Simulation summary

Compound & Space group & System & Functional & Remark & Isotropic ²⁷Al HFCC [MHz] & ²⁷Al anisotropic hyperfine constant b (A∥ = a + 2b) [MHz] \\
\hline
alpha-Al2O3 & R-3c & Ge on Al's site next to a vacancy of Al, charge 0, spin 1, about C1 symmetry, nucleus: Al with 6 O at 1.82 to 1.99 Å, 1.94 Å from the atom with the most spin & DD-PBE0 on HSE06 geometries & the ground state is unsure; the isotropic part lacks core polarization & -11.6 & 0.68 \\
wurtzite AlN & P63mc & Cl on N's site, charge +1, spin 1/2, about Cs symmetry, nucleus: Al with 3 N at 1.85 to 1.87 Å, 1 Cl at 2.46 Å and 2 Al at 2.59 to 2.60 Å, with the most spin & HSE06 & the isotropic part lacks core polarization & 282 & 35.0 \\